Within PBE hop and exchange barriers with kinetic Monte Carlo, the Pd overlayer formed on Rh(100) at T = 410 K and F = 0.5 ML s⁻¹ is found to have an atoms incorporated in the seed via site exchange of 0.0 %.
Ca3O2(OH)2 (R-3m) was studied in DD-r2SCANH, where its excess of the smallest direct bandgap over the fundamental bandgap at the DD-r2SCANH level equals 0.00 eV.
Within HSE (25% exact exchange in Si, 33% in Ge) defect energies with mass action, Ga-doped GeSi (40% Si, [Ga] = 10^18.6 cm⁻³) grown at 900 °C (remark: an upper limit) is found to have a log10(compensating charge concentration [cm^-3]) of 12.
Within r2SCAN, B2 CoAl (Pm-3m) is found to have a theoretical density of 6.27 g/cm^3, a decomposition energy ΔE_d (compound minus competing phases) of -99 meV/atom, an E_coh per atom of 4.70 eV atom⁻¹ and a total DOS at the Fermi energy of 0.18 per eV per atom. Experimentally, it has a density of 6.1 g/cm³.
Within r2SCAN+rVV10, Na2HfCl6 (P21/c) is found to have a theoretical density of 3.33 g/cm^3, a decomposition energy ΔE_d (compound minus competing phases) of -38 meV/atom and an E_coh per atom of 4.07 eV atom⁻¹.
The (100) surface of half-Heusler YPdBi (F-43m) was studied in r2SCAN, where its vacuum work function equals 3.5 eV.
Within r2SCAN+rVV10, a (010)-oriented surface of GdFeO3-type NaPaO3 is found to have a surface energy γ of 1.3 J/m².
Within r2SCAN+rVV10, CsMgCl3 (R-3m) is found to have an enthalpy of formation of -2.4 eV atom⁻¹.
MoTe2 doped to 10^20.35 cm⁻³ with niobium, grown at 800 °C in 10^−4 bar of hydrogen with the anion chemical potential a fraction 0.6 of the way from the anion-poor to the anion-rich limit, and subsequently annealed at 675 °C was studied in r2SCAN (remark: in holes, at the solubility limit), where its log10 of the doping limit in cm⁻³ equals 21.07.
TaGeSb (P4/nmm) was studied in r2SCAN, where its mean atomic volume equals 19 Å³ per atom.
Ba3Al2SiO8 (P3m1) was studied in NEVPT2, where its E(⁴T_2) of Cr³⁺ equals 1.94 eV and its Cr³⁺ ⁴T1(F) band energy equals 2.94 eV.
Si(111) terminated with 2/3 I and 1/3 H under −0.5% strain was studied in PBEsol (remark: counted from the hydrogen-terminated face), where its change in surface stress (Δf) equals -0.547 N/m.